Simulation summary

When AgGaSTe (R3m) is calculated with PET-MAD-S 1.6+D3(BJ) (machine-learned potential), the Voigt–Reuss–Hill shear modulus is 13.12 GPa, the aggregate Young's modulus Y (VRH) is 36.10 GPa, the elastic constant C11 is 77.09 GPa, the elastic constant C12 is 44.54 GPa, the elastic constant C13 is 29.14 GPa and the elastic constant C33 is 75.58 GPa.

We ran PBE+D2 on MoSeTe (P6₃mc) and found that its Voigt–Reuss–Hill shear modulus is 38.61 GPa, its aggregate Young's modulus Y (VRH) is 94.81 GPa, its elastic constant C11 is 158.1 GPa, its elastic constant C12 is 41.76 GPa and its elastic constant C13 is 19.90 GPa.

We ran PET-OMat-S (machine-learned potential) on TiWRu2 (P4/mmm) and found that its Voigt–Reuss–Hill shear modulus is 107.9 GPa, its aggregate Young's modulus Y (VRH) is 282.9 GPa, its elastic constant C11 is 413.8 GPa, its elastic constant C12 is 146.6 GPa, its elastic constant C13 is 192.2 GPa and its elastic constant C33 is 356.5 GPa.

We ran MACE-MPA-0 (machine-learned potential) on diamond cubic Si (Fd-3m) and found that its Voigt–Reuss–Hill shear modulus is 49.18 GPa, its aggregate Young's modulus Y (VRH) is 124.0 GPa, its elastic constant C11 is 127.3 GPa, its elastic constant C12 is 65.85 GPa, its elastic constant C44 is 67.39 GPa and its Poisson's ratio (Voigt–Reuss–Hill average) is 0.261. As measured, it has a shear modulus of 66.2 GPa, a Young's modulus of 160 GPa (diamond), a C11 of 165 GPa (293 K), a C12 of 64 GPa (cubic, single crystal, 298 K, adiabatic), a C44 of 79.6 GPa (cubic, single crystal, 298 K) and a Poisson's ratio of 0.23 (polycrystal).

When zinc-blende SiGe (F-43m) is calculated with GGA-PBEsol, the Voigt–Reuss–Hill shear modulus is 57.31 GPa, the aggregate Young's modulus Y (VRH) is 139.6 GPa and the energy relative to the P3m1 phase is -5.06 meV atom⁻¹.

We ran PET-OMat-S (machine-learned potential) on Ni₄SiTi₃ (Pm) and found that its Voigt–Reuss–Hill shear modulus is 54.25 GPa, its aggregate Young's modulus Y (VRH) is 146.4 GPa, its Poisson's ratio (Voigt–Reuss–Hill average) is 0.349, its longitudinal sound velocity vl (polycrystalline) is 6.007 km s⁻¹, its transverse wave speed cT in a polycrystalline solid is 2.890 km s⁻¹ and its θD from elastic constants is 411.5 K.

We ran MACE-MPA-0 (machine-learned potential) on Mg3Cd5S7Se (P3m1) and found that its Voigt–Reuss–Hill shear modulus is 15.13 GPa, its aggregate Young's modulus Y (VRH) is 41.27 GPa, its elastic constant C11 is 72.05 GPa, its elastic constant C12 is 44.80 GPa, its elastic constant C13 is 34.37 GPa and its elastic constant C33 is 82.16 GPa.

We ran SevenNet-l3i5 (machine-learned potential) on Sr2SbNbO6 (P4/mmm) and found that its Voigt–Reuss–Hill shear modulus is 56.85 GPa, its aggregate Young's modulus Y (VRH) is 146.8 GPa, its elastic constant C11 is 253.2 GPa, its elastic constant C12 is 47.67 GPa, its elastic constant C13 is 55.45 GPa and its elastic constant C33 is 229.3 GPa.

We ran MEAM (force field) on MnFe₂ (Cmmm) and found that its Voigt–Reuss–Hill shear modulus is 76.41 GPa and its aggregate Young's modulus Y (VRH) is 197.2 GPa.

When ZrMoSe4 (P-6m2) is calculated with GFN1-xTB (tight binding) (remark: doubtful: it relaxed to a cell whose proportions differ from the given one's by over 8%), the Voigt–Reuss–Hill shear modulus is 15.39 GPa, the aggregate Young's modulus Y (VRH) is 41.51 GPa, the elastic constant C11 is 111.8 GPa, the elastic constant C12 is 43.44 GPa and the elastic constant C13 is 13.83 GPa.

When α-quartz SiO₂ (P3₂21) is calculated with SevenNet-0 (machine-learned potential), the Voigt–Reuss–Hill shear modulus is 43.27 GPa, the aggregate Young's modulus Y (VRH) is 91.55 GPa, the elastic constant C11 is 82.44 GPa, the elastic constant C12 is -0.79 GPa, the elastic constant C13 is 13.56 GPa and the elastic constant C33 is 96.78 GPa. In the lab, it shows a shear modulus of 45 GPa (quartz, isotropic polycrystalline average), a Young's modulus of 76 GPa (quartz, single crystal, whisker, tensile along whisker axis), a C11 of 86.83 GPa (α-quartz), a C12 of 6.99 GPa (alpha quartz, single crystal), a C13 of 11.91 GPa (quartz, single crystal, constant electric field) and a C33 of 107.2 GPa (quartz, single crystal, 293 K).

We ran PET-OMAD-S (machine-learned potential) on SnSi₃C₂Ge₂ (Pm) and found that its Voigt–Reuss–Hill shear modulus is 54.51 GPa and its aggregate Young's modulus Y (VRH) is 137.3 GPa.

When NbTi2C2Si (P-6m2) is calculated with PET-OMat-S (machine-learned potential), the Voigt–Reuss–Hill shear modulus is 127.2 GPa, the aggregate Young's modulus Y (VRH) is 313.7 GPa, the elastic constant C11 is 339.4 GPa, the elastic constant C12 is 102.8 GPa, the elastic constant C13 is 130.1 GPa and the elastic constant C33 is 364.1 GPa.

When zinc-blende ZnTe is calculated with PBEsol+U, the Voigt–Reuss–Hill shear modulus is 24.42 GPa, the aggregate Young's modulus Y (VRH) is 63.13 GPa, the elastic constant C11 is 71.85 GPa, the elastic constant C12 is 40.07 GPa and the elastic constant C44 is 32.58 GPa. In experiments on it, the shear modulus is 23 GPa (polycrystal, 298 K), the Young's modulus is 61 GPa (literature aggregate value), the C11 is 71 GPa (sphalerite, single crystal), the C12 is 40.9 GPa (cubic) and the C44 is 31.2 GPa (300 K).

We ran MACE-MPA-0 (machine-learned potential) on Ge₂SSe (R-3m) and found that its Voigt–Reuss–Hill shear modulus is 32.61 GPa, its aggregate Young's modulus Y (VRH) is 83.86 GPa, its elastic constant C11 is 106.3 GPa, its elastic constant C12 is 35.96 GPa, its elastic constant C13 is 53.01 GPa and its elastic constant C33 is 90.22 GPa.

When Mo₃InTe₃ (P6₃/m) is calculated with PET-OMAD-S (machine-learned potential), the Voigt–Reuss–Hill shear modulus is 23.04 GPa, the aggregate Young's modulus Y (VRH) is 57.32 GPa, the elastic constant C11 is 46.19 GPa, the elastic constant C12 is 20.06 GPa, the elastic constant C13 is 18.79 GPa and the elastic constant C33 is 176.8 GPa.